Compound; Symmetry; Case; Functional; Remark; Result
GaS (gallium(II) sulfide); -; isolated sheet, ε_biax = +1.5% in plane; PET-MAD-S 1.6 (machine-learned potential); -; "elastic strain energy 4.681 meV/atom; mean in-plane stress (σ_xx + σ_yy)/2 (negative in compression) 1.645 N/m"
Sn2SiGeO8; Immm; +1% biaxial strain in the (001) plane; MACE-MPA-0 (machine-learned potential); -; "elastic strain energy 3.899 meV/atom; mean biaxial stress (tension positive) 5.729 GPa"
orthorhombic ordered SrHf0.5Ti0.5O3; Pmm2; [100] axis strained uniaxially by +0.75%; MACE-MPA-0 (machine-learned potential); -; "elastic strain energy 0.604 meV/atom; uniaxial stress (tension positive) 1.913 GPa"
monoclinic zirconia; P2_1/c; (001)-plane biaxial strain: -1.5%; DFT-PBE; -; "elastic strain energy 6.518 meV/atom; mean biaxial stress (tension positive) -5.584 GPa"
rhombohedral ordered Ge0.2Si0.8; R3m; [0001] axis strained uniaxially by -2%; Tersoff (force field); -; "elastic strain energy 4.310 meV/atom; uniaxial stress (tension positive) -3.360 GPa"
cubic TiO2 (titanium dioxide); Fd-3m; (110)-plane biaxial strain: -2.25%; Buckingham (force field); -; "elastic strain energy 5.309 meV/atom; mean biaxial stress (tension positive) -1.432 GPa"
Ga3P2N; Cc; -0.8% uniaxial strain along [010]; SevenNet-l3i5 (machine-learned potential); -; "elastic strain energy 0.370 meV/atom; uniaxial stress (tension positive) -0.851 GPa"
monoclinic V2MnCrO8; C2/m; (001)-plane biaxial strain: +1%; MACE-MPA-0 (machine-learned potential); -; "elastic strain energy 1.490 meV/atom; mean biaxial stress (tension positive) 1.889 GPa"
hexagonal ordered Sn0.5Si0.5C; P6_3mc; [0001] axis strained uniaxially by -1%; DFT (LDA); doubtful: it includes the strain energy of another functional's geometry; elastic strain energy -2.905 meV/atom
tetragonal Al2Ti3Y3C2; P4mm; (100)-plane biaxial strain: +1.5%; PET-MAD-S 1.6 (machine-learned potential); -; "elastic strain energy 5.727 meV/atom; mean biaxial stress (tension positive) 3.091 GPa"
trigonal YLa5O9; P3m1; shear strain of +4.5% between the [0001] and [1-100] directions; DFT-PBE; -; "elastic strain energy 6.128 meV/atom; shearing stress (τ) 2.725 GPa"
WMo2; Fmmm; +2% biaxial strain in the (100) plane; EAM (force field); -; "elastic strain energy 20.13 meV/atom; mean biaxial stress (tension positive) 9.972 GPa"
rhombohedral Ni3La; R-3m; [1-100] axis strained uniaxially by +1%; PET-OMat-S (machine-learned potential); -; "elastic strain energy 0.476 meV/atom; uniaxial stress (tension positive) 1.003 GPa"
monoclinic NiCo3Fe2; Cm; (100)-plane biaxial strain: +1.5%; EAM (force field); -; "elastic strain energy 3.568 meV/atom; mean biaxial stress (tension positive) 3.334 GPa"
MnFeNi6; Fm-3m; -2.25% biaxial strain in the (001) plane, other dimensions held; MACE-MPA-0 (machine-learned potential); -; "elastic strain energy 18.21 meV/atom; mean biaxial stress (tension positive) -12.28 GPa"
rhombohedral ordered Ga0.5Al0.5P; R3m; (0001)-plane biaxial strain: -1.5%; SevenNet-0 (machine-learned potential); -; "elastic strain energy 4.303 meV/atom; mean biaxial stress (tension positive) -2.212 GPa"
trigonal PtSeTe; P3m1; [11-20] axis strained uniaxially by +2.4%; MACE-MPA-0 (machine-learned potential); doubtful: it relaxed to a cell whose proportions differ from the given one's by over 8%; "elastic strain energy 3.987 meV/atom; uniaxial stress (tension positive) 2.285 GPa"
CdHgSe2; P3m1; +1.2% uniaxial strain along [1-100]; Stillinger-Weber (force field); -; "elastic strain energy 0.830 meV/atom; uniaxial stress (tension positive) 0.796 GPa"
rhombohedral Al2YLaO6; R32; (0001)-plane biaxial strain: -2.4%; DFT-PBEsol; -; "elastic strain energy 18.98 meV/atom; mean biaxial stress (tension positive) -12.20 GPa"
hexagonal AlAg; P-6m2; (0001)-plane biaxial strain: -1.6%; PW91; doubtful; elastic strain energy 2.719 meV/atom
orthorhombic TiGeSi; F222; [001] axis strained uniaxially by -3%; PET-OMat-S (machine-learned potential); -; "elastic strain energy 13.75 meV/atom; uniaxial stress (tension positive) -10.07 GPa"
rhombohedral Ru2BiAsO6; R3; (0001)-plane biaxial strain: -1%; DFT-PBEsol; -; "elastic strain energy 2.432 meV/atom; mean biaxial stress (tension positive) -3.215 GPa"
cubic Y2Zr2O7 (yttrium zirconate); Fd-3m; under biaxial strain of -2.4% in the (001) plane, other dimensions fixed; r2SCAN+rVV10; -; "elastic strain energy 20.77 meV/atom; mean biaxial stress (tension positive) -11.34 GPa"
orthorhombic ordered Ge0.5Si0.5O2; C222_1; (001)-plane biaxial strain: +3%; DFT-PBEsol; -; "elastic strain energy 3.828 meV/atom; mean biaxial stress (tension positive) 1.486 GPa"
rhombohedral ordered Sc0.5Ga0.5N; R-3m; under biaxial strain of +1% in the (0001) plane, other dimensions fixed; PET-MAD-S 1.6 (machine-learned potential); -; "elastic strain energy 3.726 meV/atom; mean biaxial stress (tension positive) 5.650 GPa"
trigonal InAl2Ga3N3P3; P31m; (11-20)-plane biaxial strain: -1.5%; DFT-PBEsol; -; "elastic strain energy 5.246 meV/atom; mean biaxial stress (tension positive) -3.602 GPa"
tetragonal LaCuOS (lanthanum copper oxysulfide); P4/nmm; (001)-plane biaxial strain: +2%; PET-OMAD-S (machine-learned potential); -; "elastic strain energy 5.833 meV/atom; mean biaxial stress (tension positive) 2.945 GPa"
orthorhombic Ni7Pd; Pmmm; (001)-plane biaxial strain: +0.75%; SevenNet-0 (machine-learned potential); -; "elastic strain energy 1.339 meV/atom; mean biaxial stress (tension positive) 2.501 GPa"
orthorhombic ordered CsAuBr1.5Cl1.5; Fmm2; (100)-plane biaxial strain: -1.2%; DFT-PBE; doubtful; elastic strain energy 0.853 meV/atom
hexagonal SnSSe; P6_3mc; under biaxial strain of +1.5% in the (0001) plane, other dimensions fixed; PBE+D3; -; "elastic strain energy 4.651 meV/atom; mean biaxial stress (tension positive) 1.901 GPa"
hexagonal AgLaO2; P-6m2; (0001)-plane biaxial strain: -3%; PW91; doubtful: it includes the strain energy of another functional's geometry; elastic strain energy 14.94 meV/atom
Ga2NP; Cm; +1.5% uniaxial strain along [001], other dimensions held; DFT-PBEsol; -; "elastic strain energy 1.849 meV/atom; uniaxial stress (tension positive) 3.017 GPa"